DFT results

1. Ir$_2$O$_3$F (space group P$\bar{1}$): DFT (r2SCAN) volume 11 Å³/atom